Computed values

| Crystal | Space group | Functional | Absorption cross section per unit volume of a small sphere in water from 400 to 700 nm [μm²/μm³] | Absorption cross section per unit volume of a small sphere in water from 700 to 1350 nm [μm²/μm³] |
|---|---|---|---|---|
| tetragonal Ca1 Ga1 Ge2 Pd1 | I4mm | r2SCAN | 20 | 3.6 |
| Y2Zn3Ga4Al | P-4m2 | r2SCAN | 11 | 4.2 |
| orthorhombic Ga8 In3 | Immm | r2SCAN | 6.6 | 2.3 |
| tetragonal Ag2 Cu1 Pt1 | P4mm | r2SCAN | 22 | 4.8 |
| tetragonal Au1 Pd6 Ta1 | P4/mmm | r2SCAN | 10 | 3.3 |
| monoclinic Al4 Nb3 Ti2 | C2/m | r2SCAN | 13 | 4.3 |
| tetragonal Ge1 V1 Zr1 | P4/nmm | r2SCAN | 14 | 4.3 |
| tetragonal Cu1 Pt2 Sc1 | I4/mmm | r2SCAN | 12 | 4.0 |
| monoclinic Bi1 Mg1 Sn2 | P2_1/m | r2SCAN+rVV10 | 10 | 2.4 |
| tetragonal C1 Hf1 In1 Sc2 | P4/mmm | r2SCAN | 8.5 | 2.1 |
| orthorhombic Al5 Au5 Ba2 | Amm2 | r2SCAN | 16 | 5.1 |
| orthorhombic Ir1 Ti2 | Cmcm | r2SCAN | 11 | 3.0 |